According to HSE06 ΔSCF on r2SCAN geometries, an O atom (neighbours Ga at 1.88 Å (which has 4 O), Zn at 1.98 Å (4 O), Zn at 2.12 Å (3 O), In at 2.29 Å (6 O); 2.55 Å from the defect) at an O vacancy holding two H (charge 0; as two H on metals; the missing O was bonded to 1 In, 1 Ga and 2 Zn; nearest metals Ga at 1.9 Å, Zn at 2.1 Å, Zn at 2.1 Å, In at 2.4 Å and Zn at 3.3 Å) in amorphous multicomponent oxide with In, Ga and Zn cations in a mole ratio of 2:1:3 (remark: not checked against measurements; a learned potential made the glass) has an O 1s core-level binding energy shift relative to the O average in the defect-free film of 0.38 eV. At the PBE0-D3(BJ)/SMD//B3LYP-D4 with no outer waters level, the aqueous conversion of [Mn(NH3)(OH)(H2O)4]⁺ (octahedral, sextet) to [Mn(NH3)(OH)(H2O)2]⁺ (tetrahedral, sextet) (balanced by liquid water) (remark: not checked against measurements) shows a standard Gibbs energy difference (products − reactants) at 25 °C of 2.8 kJ/mol. According to r2SCAN+rVV10, one Nb adatom on Stone-Wales-defective free-standing graphene (remark: not checked against measurements) has an E_b for penetration through the sheet, from the landing site of 3.65 eV. When MgO (Fm-3m) is measured, the defect level above the valence band is 0.69 eV (single crystal, for Li, acceptor, Li on Mg site, [Li]0 to [Li]- + hole, thermal activation energy of relaxation, thermally stimulated depolarization). At the HSE06 level, Li at the Mg position in B1 magnesium oxide (in its lowest form at each charge) (remark: not checked against measurements) shows a (0/-) level relative to the valence band maximum of 0.38 eV, a pressure coefficient of the (0/-1) charge transition level with respect to the valence band edge of 0 meV/GPa and a pressure coefficient of the energy separation from the (0/-1) level up to the CBM of 65 meV/GPa.